Crystal & Space group & System & Theory & Remark & eQV_zz/h at the ⁷⁵As nucleus [MHz] \\
\hline
zinc-blende GaAs & No. 216 & Mg–vacancy complex ($\mathrm{Mg_{Ga}}$–$\mathrm{Vac_{As}}$), charge +1, spin 1/2, about C3v symmetry, nucleus: As with 4 Ga at 2.44 to 2.47 Å, 6.01 Å from the atom with the most spin, mean of 3 alike & PBEsol on HSE06 geometries & this charge is never the stable one; not fully relaxed; rough, as it's sensitive to the k-mesh & 15.3 \\